| Compound | Case | Theory | Remark | Quadrupole coupling C_Q of ¹⁷O [MHz] |
|---|---|---|---|---|
| low-density a-InGaZnO₄ (ρ = 4.75 g/cm³) | O atom (bonded to 1 In and 2 Ga at 1.84 to 2.14 Å), defect-free, quenched sample 5 | LAK on r2SCAN geometries | such values missed their lab check; a learned potential made the glass | 2.70 |